First-principles data

gaseous Nb(OH)2 (name: dihydroxoniobium) was studied in ωB97M-V//ωB97X-D3(BJ), where its Nb-centred 5s character of the orbital holding the additional electron in the structurally relaxed anion equals 75 %, its Nb-centred 4d character of the orbital holding the additional electron in the structurally relaxed anion equals 21 %, its share of the attached electron's orbital in the relaxed anion not accounted for by the isolated atoms' occupied shells equals 5 % and its RMS orbital radius of the additional electron in the relaxed negative ion equals 2.8 Å.
Within ωB97M-V//ωB97X-D3(BJ), gaseous Nb(OMe)3 (name: trimethoxoniobium) is found to have a Nb-centred 5s character of the orbital holding the additional electron in the structurally relaxed anion of 49 %, a Nb-centred 4d character of the orbital holding the additional electron in the structurally relaxed anion of 44 %, a share of the attached electron's orbital in the relaxed anion not accounted for by the isolated atoms' occupied shells of 4 % and an RMS orbital radius of the additional electron in the relaxed negative ion of 2.4 Å.
Within ωB97M-V//ωB97X-D3(BJ), gaseous Nb(OMe)2 (name: dimethoxoniobium) is found to have a Nb-centred 5s character of the orbital holding the additional electron in the structurally relaxed anion of 72 %, a Nb-centred 4d character of the orbital holding the additional electron in the structurally relaxed anion of 23 %, a share of the attached electron's orbital in the relaxed anion not accounted for by the isolated atoms' occupied shells of 5 % and an RMS orbital radius of the additional electron in the relaxed negative ion of 2.7 Å.